First-principles data

Calculations on the (001) surface of InCl (Cmcm) (13.4 Å film) with r2SCAN meta-GGA yield a surface energy of 0.14 J/m2.